Computed values

| compound | symmetry | theory | result |
|---|---|---|---|
| ordered BaIn2.5Ga1.5 | P-4m2 | TM | near-Fermi-level density of states (DOS, window half-width ≈ 0.4 eV) 0.309 states/eV per atom |
| Cd5STe3Se | Pm | r2SCAN | hole eff. mass (directional harmonic avg.) 0.230 m0; formation energy referenced to the Cm phases of Cd5STe4 and Cd5SSe4 7.562 meV atom⁻¹ |